First-principles data

DFT (r2SCAN) run on In2Ga2AsPSb2 (P2, no. 3), 1:1 superlattice finished: power reflection coefficient at 589 nm = 35.16 %, index of refraction at 589 nm = 3.684, k at 589 nm = 0.887, index of refraction at 193 nm = 1.037, k at 193 nm = 2.400